Compound; System; Theory; Remark; Result
NO/θ-CuAl2(101) (Al/Cu-terminated); 1.41 nm² surface supercell; r2SCAN+rVV10//rev-vdW-DF2; "not checked against measurements; the surface itself rearranges"; "mean adsorption energy (per adsorbate, negative for favorable adsorption) at a surface density of 4.3 nm⁻² -2.99 eV; mean adsorption energy (per adsorbate, negative for favorable adsorption) at a surface density of 5.7 nm⁻² -2.89 eV"
adlayer of tmeda on Al-terminated Ni2Al3(10-11); 1.21 nm² cell, tmeda: tetramethylethylenediamine; RPBE//rev-vdW-DF2; not checked against measurements; "mean adsorption energy (per adsorbate, negative for favorable adsorption) at a surface density of 0.8 nm⁻² -0.19 eV; mean adsorption energy (per adsorbate, negative for favorable adsorption) at a surface density of 1.7 nm⁻² 0.08 eV; mean adsorption energy (per adsorbate, negative for favorable adsorption) at a surface density of 2.5 nm⁻² 0.20 eV"
adsorbed CH3 on the Al/Ru-terminated (110) surface of RuAl; 1.01 nm² surface supercell; optB88-vdW//rev-vdW-DF2; not checked against measurements; "mean adsorption energy (per adsorbate, negative for favorable adsorption) at a surface density of 1.0 nm⁻² -2.08 eV; mean adsorption energy (per adsorbate, negative for favorable adsorption) at a surface density of 3.9 nm⁻² -2.13 eV; mean adsorption energy (per adsorbate, negative for favorable adsorption) at a surface density of 5.9 nm⁻² -2.02 eV; mean adsorption energy (per adsorbate, negative for favorable adsorption) at a surface density of 7.9 nm⁻² -1.89 eV; mean adsorption energy (per adsorbate, negative for favorable adsorption) at a surface density of 8.9 nm⁻² -1.83 eV; mean adsorption energy (per adsorbate, negative for favorable adsorption) at a surface density of 9.9 nm⁻² -1.72 eV"